DFT results

reconstructed F-terminated amorphous Al2O3, one impact of a neutral 5 eV H atom, incident along the normal, on a line that passes 1.32 Å from F 0.7 Å above the top and 1.45 Å from Al 0.5 Å below the top, slab at 0 K
functional: r2SCAN molecular dynamics
remark: one trajectory, not a mean; a learned potential made the glass
largest depth attained by H along the inward normal from the uppermost host atom (negative above it): 0.76 angstrom
minimum projectile–Al separation during the impact: 1.59 angstrom
minimum projectile–F separation during the impact: 1.42 angstrom
minimum projectile–O separation during the impact: 0.90 angstrom
largest recoil energy imparted to any one aluminum atom of the target: 0.07 eV
largest recoil energy imparted to any one oxygen atom of the target: 0.16 eV